First-principles data

## HfZrTiN$_{3}$ in P3m1
PET-MAD-S 1.6 (machine-learned potential) results
shear modulus (Hill average): 139.1 GPa
Young's modulus (Hill average): 345.5 GPa
elastic constant C11: 392.9 GPa
elastic constant C12: 116.0 GPa
elastic constant C13: 154.9 GPa
elastic constant C33: 368.4 GPa

## rock-salt TiN in Fm-3m, (001) surface, 6.3 Å film
rev-vdW-DF2 results
density of states within about 0.2 eV of the Fermi level: 0.403 states/eV per atom

## (001)-oriented monoclinic ZrO$_{2}$ surface, 10.4 Å film
DFT (LDA) results
remark: doubtful: it includes the strain energy of another functional's geometry
surface energy: 1.8 J/m2
observed: ZrO2 (monoclinic, P21/c): mean surface energy = 3.4 J/m² (surface enthalpy, anhydrous surface, averaged over facets, calorimetry on nanoparticles)

## BaPtSi3 in I4mm, neutral Pt vacancy, 25-atom cell
DFT (PBEsol) results
density of states within about 0.4 eV of the Fermi level: 0.333 states/eV per atom